Calculations on NdRhIn5 in #123 with DFT (r2SCAN) yield a plasma frequency of 4.90 eV, a root mean square (RMS) electron velocity on the Fermi surface of 8.96 ×10⁵ m/s, a ρλ of 19.1 ×10⁻¹⁶ Ω m², a smallest principal plasma frequency of 4.10 eV, a maximum plasma energy ħω_p of 5.25 eV and a ρ_0λ along the best axis of 16.8 ×10⁻¹⁶ Ω m².
Calculations on Zr2PdGe2 in #12 with DFT (r2SCAN) yield a plasma frequency of 2.75 eV, a root mean square (RMS) electron velocity on the Fermi surface of 3.25 ×10⁵ m/s, a ρλ of 23.3 ×10⁻¹⁶ Ω m², a smallest principal plasma frequency of 2.46 eV, a maximum plasma energy ħω_p of 3.00 eV and a ρ_0λ along the best axis of 21.6 ×10⁻¹⁶ Ω m².
With DFT (r2SCAN), we obtain for Pd8Sn2Bi in #71 a plasma frequency of 4.16 eV, a root mean square (RMS) electron velocity on the Fermi surface of 5.61 ×10⁵ m/s, a ρλ of 17.3 ×10⁻¹⁶ Ω m², a smallest principal plasma frequency of 3.59 eV, a maximum plasma energy ħω_p of 4.47 eV and a ρ_0λ along the best axis of 15.1 ×10⁻¹⁶ Ω m².
Calculations on Y2NiGa3 in #156 with DFT (r2SCAN) yield a plasma frequency of 3.00 eV, a root mean square (RMS) electron velocity on the Fermi surface of 4.35 ×10⁵ m/s, a ρλ of 25.1 ×10⁻¹⁶ Ω m², a smallest principal plasma frequency of 2.65 eV, a maximum plasma energy ħω_p of 3.16 eV and a ρ_0λ along the best axis of 21.7 ×10⁻¹⁶ Ω m².
Calculations on Na4LiCe3S8 in #166 with DFT (r2SCAN) yield a plasma frequency of 0.15 eV, a root mean square (RMS) electron velocity on the Fermi surface of 0.13 ×10⁵ m/s, a ρλ of 316 ×10⁻¹⁶ Ω m², a smallest principal plasma frequency of 0.02 eV, a maximum plasma energy ħω_p of 0.19 eV and a ρ_0λ along the best axis of 213 ×10⁻¹⁶ Ω m².
Calculations on Y2InSn3 in #65 with DFT (r2SCAN) yield a plasma frequency of 5.08 eV, a root mean square (RMS) electron velocity on the Fermi surface of 7.77 ×10⁵ m/s, a ρλ of 16.0 ×10⁻¹⁶ Ω m², a smallest principal plasma frequency of 4.65 eV, a maximum plasma energy ħω_p of 5.64 eV and a ρ_0λ along the best axis of 13.0 ×10⁻¹⁶ Ω m².
Calculations on BaPtCuGa5 in Imm2 with DFT (r2SCAN) yield a plasma frequency of 4.77 eV, a root mean square (RMS) electron velocity on the Fermi surface of 7.02 ×10⁵ m/s, a ρλ of 16.2 ×10⁻¹⁶ Ω m², a smallest principal plasma frequency of 4.03 eV, a maximum plasma energy ħω_p of 5.30 eV and a ρ_0λ along the best axis of 13.2 ×10⁻¹⁶ Ω m².
With DFT (r2SCAN), we obtain for La3Rh2Cu2Ge4 in #71 a plasma frequency of 3.21 eV, a root mean square (RMS) electron velocity on the Fermi surface of 3.88 ×10⁵ m/s, a ρλ of 19.5 ×10⁻¹⁶ Ω m², a smallest principal plasma frequency of 3.07 eV, a maximum plasma energy ħω_p of 3.30 eV and a ρ_0λ along the best axis of 17.9 ×10⁻¹⁶ Ω m².
With DFT (r2SCAN), we obtain for Ni8SiP2 in #71 a plasma frequency of 3.26 eV, a root mean square (RMS) electron velocity on the Fermi surface of 2.84 ×10⁵ m/s, a ρλ of 14.6 ×10⁻¹⁶ Ω m², a smallest principal plasma frequency of 2.62 eV, a maximum plasma energy ħω_p of 3.99 eV and a ρ_0λ along the best axis of 10.3 ×10⁻¹⁶ Ω m².
Calculations on SnVS2 in R-3m with DFT (r2SCAN) yield a plasma frequency of 3.67 eV, a root mean square (RMS) electron velocity on the Fermi surface of 4.45 ×10⁵ m/s, a ρλ of 21.1 ×10⁻¹⁶ Ω m², a smallest principal plasma frequency of 1.56 eV, a maximum plasma energy ħω_p of 4.36 eV and a ρ_0λ along the best axis of 15.9 ×10⁻¹⁶ Ω m².
Calculations on Mo2Mn4Al3C3 in #15 with DFT (r2SCAN) yield a plasma frequency of 2.06 eV, a root mean square (RMS) electron velocity on the Fermi surface of 1.84 ×10⁵ m/s, a ρλ of 23.9 ×10⁻¹⁶ Ω m², a smallest principal plasma frequency of 1.74 eV, a maximum plasma energy ħω_p of 2.25 eV and a ρ_0λ along the best axis of 19.9 ×10⁻¹⁶ Ω m².
Calculations on Ag7FeF12 in #148 with r²SCAN+U yield a plasma frequency of 0.50 eV, a root mean square (RMS) electron velocity on the Fermi surface of 0.86 ×10⁵ m/s, a ρλ of 182 ×10⁻¹⁶ Ω m², a smallest principal plasma frequency of 0.22 eV, a maximum plasma energy ħω_p of 0.60 eV and a ρ_0λ along the best axis of 133 ×10⁻¹⁶ Ω m².
With DFT (r2SCAN), we obtain for Y4Mg3Bi in R-3m a plasma frequency of 3.16 eV, a root mean square (RMS) electron velocity on the Fermi surface of 3.90 ×10⁵ m/s, a ρλ of 20.9 ×10⁻¹⁶ Ω m², a smallest principal plasma frequency of 2.89 eV, a maximum plasma energy ħω_p of 3.28 eV and a ρ_0λ along the best axis of 19.4 ×10⁻¹⁶ Ω m².
Calculations on Ni3Rh3Zn in #148 with DFT (r2SCAN) yield a plasma frequency of 3.19 eV, a root mean square (RMS) electron velocity on the Fermi surface of 2.40 ×10⁵ m/s, a ρλ of 14.6 ×10⁻¹⁶ Ω m², a smallest principal plasma frequency of 3.09 eV, a maximum plasma energy ħω_p of 3.24 eV and a ρ_0λ along the best axis of 14.2 ×10⁻¹⁶ Ω m².
With DFT (r2SCAN), we obtain for Ni7ZnSb2As2 in #139 a plasma frequency of 3.86 eV, a root mean square (RMS) electron velocity on the Fermi surface of 3.79 ×10⁵ m/s, a ρλ of 14.9 ×10⁻¹⁶ Ω m², a smallest principal plasma frequency of 2.56 eV, a maximum plasma energy ħω_p of 4.37 eV and a ρ_0λ along the best axis of 11.8 ×10⁻¹⁶ Ω m².
With DFT (r2SCAN), we obtain for FeNiGa in #156 a plasma frequency of 5.87 eV, a root mean square (RMS) electron velocity on the Fermi surface of 5.43 ×10⁵ m/s, a ρλ of 11.1 ×10⁻¹⁶ Ω m², a smallest principal plasma frequency of 5.87 eV, a maximum plasma energy ħω_p of 5.88 eV and a ρ_0λ along the best axis of 10.1 ×10⁻¹⁶ Ω m².
Calculations on La2PdAl in #123 with DFT (r2SCAN) yield a plasma frequency of 3.51 eV, a root mean square (RMS) electron velocity on the Fermi surface of 5.01 ×10⁵ m/s, a ρλ of 21.1 ×10⁻¹⁶ Ω m², a smallest principal plasma frequency of 3.40 eV, a maximum plasma energy ħω_p of 3.57 eV and a ρ_0λ along the best axis of 20.4 ×10⁻¹⁶ Ω m².
With DFT (r2SCAN), we obtain for NiPdS2 in #115 a plasma frequency of 0.50 eV, a root mean square (RMS) electron velocity on the Fermi surface of 1.21 ×10⁵ m/s, a ρλ of 276 ×10⁻¹⁶ Ω m², a smallest principal plasma frequency of 0.50 eV, a maximum plasma energy ħω_p of 0.51 eV and a ρ_0λ along the best axis of 272 ×10⁻¹⁶ Ω m².
With DFT (r2SCAN), we obtain for Ti3V3N in #227 a plasma frequency of 1.98 eV, a root mean square (RMS) electron velocity on the Fermi surface of 1.40 ×10⁵ m/s and a ρλ of 19.1 ×10⁻¹⁶ Ω m².
With DFT (r2SCAN), we obtain for TiZn15 in P-6m2 a plasma frequency of 4.73 eV, a root mean square (RMS) electron velocity on the Fermi surface of 6.67 ×10⁵ m/s, a ρλ of 15.9 ×10⁻¹⁶ Ω m², a smallest principal plasma frequency of 3.75 eV, a maximum plasma energy ħω_p of 5.15 eV and a ρ_0λ along the best axis of 13.7 ×10⁻¹⁶ Ω m².
With DFT (r2SCAN), we obtain for Sr8Pd2Ga in #8 a plasma frequency of 1.30 eV, a root mean square (RMS) electron velocity on the Fermi surface of 2.29 ×10⁵ m/s, a ρλ of 74.1 ×10⁻¹⁶ Ω m², a smallest principal plasma frequency of 1.27 eV, a maximum plasma energy ħω_p of 1.34 eV and a ρ_0λ along the best axis of 70.1 ×10⁻¹⁶ Ω m².
With DFT (r2SCAN), we obtain for Y3Hf3Rh9Si2 in #189 a plasma frequency of 3.09 eV, a root mean square (RMS) electron velocity on the Fermi surface of 5.13 ×10⁵ m/s, a ρλ of 27.3 ×10⁻¹⁶ Ω m², a smallest principal plasma frequency of 1.53 eV, a maximum plasma energy ħω_p of 4.91 eV and a ρ_0λ along the best axis of 11.5 ×10⁻¹⁶ Ω m².
Calculations on Hf8Zr3 in #166 with DFT (r2SCAN) yield a plasma frequency of 5.47 eV, a root mean square (RMS) electron velocity on the Fermi surface of 4.34 ×10⁵ m/s, a ρλ of 7.61 ×10⁻¹⁶ Ω m², a smallest principal plasma frequency of 4.98 eV, a maximum plasma energy ħω_p of 5.70 eV and a ρ_0λ along the best axis of 6.89 ×10⁻¹⁶ Ω m².
Calculations on YbGa2Ge3 in #36 with DFT (r2SCAN) yield a plasma frequency of 1.16 eV, a root mean square (RMS) electron velocity on the Fermi surface of 2.49 ×10⁵ m/s, a ρλ of 100 ×10⁻¹⁶ Ω m², a smallest principal plasma frequency of 0.76 eV, a maximum plasma energy ħω_p of 1.49 eV and a ρ_0λ along the best axis of 69.8 ×10⁻¹⁶ Ω m².
With DFT (r2SCAN), we obtain for CaZn2Ga3 in #71 a plasma frequency of 5.37 eV, a root mean square (RMS) electron velocity on the Fermi surface of 8.16 ×10⁵ m/s, a ρλ of 14.9 ×10⁻¹⁶ Ω m², a smallest principal plasma frequency of 3.95 eV, a maximum plasma energy ħω_p of 6.53 eV and a ρ_0λ along the best axis of 10.5 ×10⁻¹⁶ Ω m².
With DFT (r2SCAN), we obtain for YMgPdZn in F-43m a plasma frequency of 5.87 eV, a root mean square (RMS) electron velocity on the Fermi surface of 6.78 ×10⁵ m/s and a ρλ of 10.1 ×10⁻¹⁶ Ω m².
With DFT (r2SCAN), we obtain for Zr2CoNi in #2 a plasma frequency of 2.36 eV, a root mean square (RMS) electron velocity on the Fermi surface of 2.21 ×10⁵ m/s, a ρλ of 21.5 ×10⁻¹⁶ Ω m², a smallest principal plasma frequency of 2.23 eV, a maximum plasma energy ħω_p of 2.58 eV and a ρ_0λ along the best axis of 18.1 ×10⁻¹⁶ Ω m².
Calculations on Eu5O4(SeO3)2I3 in #12 with DFT (r2SCAN) yield a plasma frequency of 0.49 eV, a root mean square (RMS) electron velocity on the Fermi surface of 0.52 ×10⁵ m/s, a ρλ of 148 ×10⁻¹⁶ Ω m², a smallest principal plasma frequency of 0.16 eV, a maximum plasma energy ħω_p of 0.77 eV and a ρ_0λ along the best axis of 75.2 ×10⁻¹⁶ Ω m².
With DFT (r2SCAN), we obtain for La6CuAu5 in Immm a plasma frequency of 4.79 eV, a root mean square (RMS) electron velocity on the Fermi surface of 5.65 ×10⁵ m/s, a ρλ of 13.1 ×10⁻¹⁶ Ω m², a smallest principal plasma frequency of 4.62 eV, a maximum plasma energy ħω_p of 4.98 eV and a ρ_0λ along the best axis of 12.1 ×10⁻¹⁶ Ω m².
Calculations on Pt6Bi2As in C2/m with DFT (r2SCAN) yield a plasma frequency of 3.59 eV, a root mean square (RMS) electron velocity on the Fermi surface of 3.72 ×10⁵ m/s, a ρλ of 15.6 ×10⁻¹⁶ Ω m², a smallest principal plasma frequency of 3.02 eV, a maximum plasma energy ħω_p of 4.05 eV and a ρ_0λ along the best axis of 12.2 ×10⁻¹⁶ Ω m².
With r²SCAN+U+rVV10, we obtain for CsSrMn2I8 in P-3 a plasma frequency of 0.77 eV, a root mean square (RMS) electron velocity on the Fermi surface of 1.23 ×10⁵ m/s, a ρλ of 112 ×10⁻¹⁶ Ω m², a smallest principal plasma frequency of 0.44 eV, a maximum plasma energy ħω_p of 0.89 eV and a ρ_0λ along the best axis of 85.3 ×10⁻¹⁶ Ω m².
With DFT (r2SCAN), we obtain for Ca4RhIr in #15 a plasma frequency of 2.58 eV, a root mean square (RMS) electron velocity on the Fermi surface of 4.12 ×10⁵ m/s, a ρλ of 32.5 ×10⁻¹⁶ Ω m², a smallest principal plasma frequency of 2.14 eV, a maximum plasma energy ħω_p of 3.02 eV and a ρ_0λ along the best axis of 25.4 ×10⁻¹⁶ Ω m².